Simulation summary

At the r²SCAN level, CaLaSi3Zn in Fmmm, orthorhombic shows an elastic constant (C44) of 50.6 GPa, an elastic constant (C55) of 59.6 GPa and an elastic constant (C66) of 59.4 GPa.